DFT results

MgFe₂(CO₃)₄ in P1̄ by r2SCAN+U → density ρ 3.30 g/cc
SrAl3Ge2 in C2/m by r2SCAN → density ρ 3.91 g/cc, formation energy ΔEcp relative to the most competing phases 42 meV atom⁻¹, energy of cohesion 3.75 eV/atom, density of states at the Fermi energy 0.14 per eV per atom
Ni9N in R3 by r2SCAN → density ρ 8.85 g/cc, formation energy ΔEcp relative to the most competing phases 47 meV atom⁻¹, energy of cohesion 4.62 eV/atom, density of states at the Fermi energy 1.00 per eV per atom
InAlNbTe₅ in P2₁/c by r2SCAN+rVV10 → density ρ 5.62 g/cc, formation energy ΔEcp relative to the most competing phases 26 meV atom⁻¹, energy of cohesion 3.68 eV/atom, density of states at the Fermi energy 0.06 per eV per atom